Formula, Symmetry, System, Functional, Remark, Result
Y4Cd2MgZnAs4O4, I-42m, -, DFT-PBEsol, -, longitudinal speed of sound in a polycrystal 4.573 km/s; transverse speed of sound in a polycrystal 2.463 km/s; elastic Debye temperature 313.3 K
monoclinic BaCa3La2Nb2O12, Pm, -, DFT (r2SCAN), doubtful, mean electron effective mass 1.07 m_e
orthorhombic Pt7Ag5, Pmm2, "neutral Pt on the Ag site (next to 5 Ag and 7 Pt), calculated in a cell of 36 atoms", DFT-PBEsol, -, density of states within about 0.4 eV of the Fermi level 0.819 states/eV per atom
InGeS3, -, "neutral In vacancy in a sheet, calculated in a cell of 30 atoms", r2SCAN+D3(BJ)-ATM, doubtful, work function 5.57 eV
tetragonal Li2HgSiSe4, I-42m, "(100) surface, 14.3 Å slab", hybrid DFT (HSE06), -, ionization energy 5.56 eV
triclinic Zn4SiGe3O12, P-1, -, rigid-ion Morse (force field), -, volume 9.1 Å³/atom
KTe, P63/mmc, "I substituting for Te, 1 in 16", DFT (r2SCAN), -, lattice constant a 5.575 Å; lattice constant c 12.59 Å; mean distance from the doped site to its nearest neighbour 3.516 Å; change in volume per atom 0.641 %
orthorhombic SrAl2S4, Cccm, "neutral S vacancy (site 2 of 2), 28-atom cell, chemical potentials of the pure elements", PET-OMat-S+D3(BJ) (machine-learned potential), -, formation energy 3.84 eV
ZrS3, P21/m, "sheet, 2 layers", r2SCAN+D3(BJ), -, cleavage energy 0.37 J/m2
rhombohedral Sc2Te3, R-3, "(11-20) surface, 10.6 Å slab", DFT (r2SCAN), -, electron affinity 4.89 eV
tetragonal Ca2LaIn9, P4/mmm, "In-site Zn (site 4 of 4), 1 of 18 replaced", DFT (r2SCAN), -, substitution energy 0.55 eV
Ca3SiO4Br2, P-1, -, DFT (r2SCAN), -, calculated band gap 5.13 eV